{"compound": "Zn5Se2Te3", "space_group": "R3m", "method": "WC", "remark": "doubtful: it includes the strain energy of another functional's geometry", "formation energy per atom [eV per atom]": -0.38}
{"compound": "SnSi3", "space_group": "Pmma", "method": "PET-OMAD-S (machine-learned potential)", "formation energy per atom [eV per atom]": 0.09}